Calculated properties

* Sc/W co-substituted Pca2₁ ZrO2 (Sc on 12.5% of cation sites, W on 6.25% of cation sites), stress-free, one quasi-random Zr26Sc4W2O64 cell, uniform polarization reversal with oxygen crossing the cation planes, through Pbcm: PBEsol (remark: the same calculation in r2SCAN+rVV10 missed its lab check; real films switch at far lower fields) intrinsic switching field from the maximum slope of the energy path, forward 15.4 MV/cm, intrinsic coercive field from max. dE/dP along the path, backward switching 15.7 MV/cm
* Sr/Ta co-substituted Pca2₁ ZrO2 (Sr on 3.12% of cation sites, Ta on 6.25% of cation sites), stress-free, one quasi-random Zr29Ta2SrO64 cell, uniform polarization reversal with the polar and spacer layers swapping roles: r2SCAN (remark: the same calculation in r2SCAN+rVV10 missed its lab check; real films switch at far lower fields) intrinsic switching field from the maximum slope of the energy path, forward 8.9 MV/cm, intrinsic coercive field from max. dE/dP along the path, backward switching 8.8 MV/cm
* Y/W co-substituted Pca2₁ ZrO2 (Y on 6.25% of cation sites, W on 3.12% of cation sites), stress-free, one quasi-random Zr29Y2WO64 cell, uniform polarization reversal with oxygen crossing the cation planes, through Pbcm: r²SCAN+rVV10 (remark: this method missed its lab check; real films switch at far lower fields) intrinsic switching field from the maximum slope of the energy path, forward 14.0 MV/cm, intrinsic coercive field from max. dE/dP along the path, backward switching 14.0 MV/cm
* polar orthorhombic (Pca21) Hf0.5Zr0.5O2 with Sr on 3.12% of the cation sites and compensating vacancies on 1.56% of the O sites, (001) film at +3% biaxial strain, one quasi-random Zr16Hf15SrO63 cell, uniform polarization reversal with oxygen crossing the cation planes, through Pbcm: PBEsol (remark: the same calculation in r2SCAN+rVV10 missed its lab check; real films switch at far lower fields) intrinsic switching field from the maximum slope of the energy path, forward 15.8 MV/cm, intrinsic coercive field from max. dE/dP along the path, backward switching 15.7 MV/cm
* polar orthorhombic (space group No. 29) ZrO2 co-substituted with La (6.25% of cation sites) and Sc (6.25% of cation sites) plus compensating O-site vacancies (3.12% of O sites), stress-free, one quasi-random Zr28La2Sc2O62 cell, uniform polarization reversal with oxygen crossing the cation planes, through Pbcm: PBEsol (remark: the same calculation in r2SCAN+rVV10 missed its lab check; a more distorted form of the stress-free polar phase is lower; real films switch at far lower fields) intrinsic switching field from the maximum slope of the energy path, forward 15.7 MV/cm, intrinsic coercive field from max. dE/dP along the path, backward switching 19.8 MV/cm
* polar orthorhombic (Pca2_1) Hf0.5Zr0.5O2, Mg on 3.12% of cation sites, compensating O vacancies on 1.56% of O sites, uncompensated O vacancies on 1.56% of O sites, stress-free, one quasi-random Zr16Hf15MgO62 cell, uniform polarization reversal with oxygen crossing the cation planes, through Pbcm: r²SCAN+rVV10 (remark: this method missed its lab check; real films switch at far lower fields) intrinsic switching field from the maximum slope of the energy path, forward 15.5 MV/cm, intrinsic coercive field from max. dE/dP along the path, backward switching 14.9 MV/cm
* Hf0.5Zr0.5O2 (polar orthorhombic Pca2₁) doped with Mg on 6.25% of the cation sublattice and charge-balanced by vacancies on 3.12% of O sites, (111) film at -2% biaxial strain, one quasi-random Hf15Zr15Mg2O62 cell, uniform polarization reversal through the tetragonal structure: r²SCAN+rVV10 (remark: this method missed its lab check; the tetragonal structure is distorted; real films switch at far lower fields) intrinsic switching field from the maximum slope of the energy path, forward 8.6 MV/cm, intrinsic coercive field from max. dE/dP along the path, backward switching 6.5 MV/cm
* HfO2 (polar orthorhombic Pca2₁) doped with Gd on 6.25% of the cation sublattice and charge-balanced by vacancies on 1.56% of O sites, (001) film at 0% biaxial strain, one quasi-random Hf30Gd2O63 cell, uniform polarization reversal with the polar and spacer layers swapping roles: r²SCAN+rVV10 (remark: this method missed its lab check; real films switch at far lower fields) intrinsic switching field from the maximum slope of the energy path, forward 16.7 MV/cm, intrinsic coercive field from max. dE/dP along the path, backward switching 13.4 MV/cm
* HfO2:S in the polar Pca21 orthorhombic phase, 1.56% anion-site substitution, stress-free, Hf32O63S cell, uniform polarization reversal with oxygen crossing the cation planes, through Pbcm: PBEsol (remark: the same calculation in r2SCAN+rVV10 missed its lab check; real films switch at far lower fields) intrinsic switching field from the maximum slope of the energy path, forward 16.5 MV/cm, intrinsic coercive field from max. dE/dP along the path, backward switching 16.5 MV/cm
* La/Ta co-substituted Pca2₁ HfO2 (La on 6.25% of cation sites, Ta on 6.25% of cation sites), (001) film at 0% biaxial strain, one quasi-random Hf28La2Ta2O64 cell, uniform polarization reversal with oxygen crossing the cation planes, through Pbcm: r2SCAN (remark: the same calculation in r2SCAN+rVV10 missed its lab check; real films switch at far lower fields) intrinsic switching field from the maximum slope of the energy path, forward 18.3 MV/cm, intrinsic coercive field from max. dE/dP along the path, backward switching 17.7 MV/cm
* wurtzite-type ZnO with calcium substituted on 25% of the cation sites, (0001) film at -2% biaxial strain, one quasi-random Zn36Ca12O48 cell, uniform polarization reversal through the layered hexagonal structure: PBEsol (remark: the same calculation in r2SCAN+rVV10 missed its lab check; real films switch at far lower fields) intrinsic switching field from the maximum slope of the energy path, forward 54.4 MV/cm, intrinsic coercive field from max. dE/dP along the path, backward switching 52.1 MV/cm
* Li-Ta co-doped wurtzite AlN with 8.33% Li and 8.33% Ta on the cation sites, stress-free, one quasi-random Al40Li4Ta4N48 cell, uniform polarization reversal through the layered hexagonal structure: LDA (remark: the same calculation in r2SCAN+rVV10 missed its lab check; real films switch at far lower fields) intrinsic switching field from the maximum slope of the energy path, forward 9.4 MV/cm, intrinsic coercive field from max. dE/dP along the path, backward switching 10.0 MV/cm
* Be-Sn co-doped wurtzite AlN with 25% Be and 25% Sn on the cation sites, stress-free, one quasi-random Al24Be12Sn12N48 cell, uniform polarization reversal through the layered hexagonal structure: LDA (remark: the same calculation in r2SCAN+rVV10 missed its lab check; real films switch at far lower fields) intrinsic switching field from the maximum slope of the energy path, forward 25.9 MV/cm, intrinsic coercive field from max. dE/dP along the path, backward switching 25.0 MV/cm
* Hf0.5Zr0.5O2 (polar orthorhombic Pca2₁) doped with Ca on 6.25% of the cation sublattice and charge-balanced by vacancies on 3.12% of O sites, (001) film at +2% biaxial strain, one quasi-random Hf15Zr15Ca2O62 cell, uniform polarization reversal with the polar and spacer layers swapping roles: PBEsol (remark: the same calculation in r2SCAN+rVV10 missed its lab check; real films switch at far lower fields) intrinsic switching field from the maximum slope of the energy path, forward 12.2 MV/cm, intrinsic coercive field from max. dE/dP along the path, backward switching 13.1 MV/cm
* Zn-Hf co-doped wurtzite AlN with 8.33% Zn and 8.33% Hf on the cation sites, (0001) film at -3% biaxial strain, one quasi-random Al40Zn4Hf4N48 cell, uniform polarization reversal through the layered hexagonal structure: LDA (remark: the same calculation in r2SCAN+rVV10 missed its lab check; real films switch at far lower fields) intrinsic switching field from the maximum slope of the energy path, forward 45.9 MV/cm, intrinsic coercive field from max. dE/dP along the path, backward switching 45.3 MV/cm
* polar orthorhombic (Pca21) ZrO2 with La on 6.25% of the cation sites and Ta on 6.25% of the cation sites, (001) film at -2% biaxial strain, one quasi-random Zr28La2Ta2O64 cell, uniform polarization reversal through the tetragonal structure: LDA (remark: the same calculation in r2SCAN+rVV10 missed its lab check; real films switch at far lower fields) intrinsic switching field from the maximum slope of the energy path, forward 7.8 MV/cm, intrinsic coercive field from max. dE/dP along the path, backward switching 7.2 MV/cm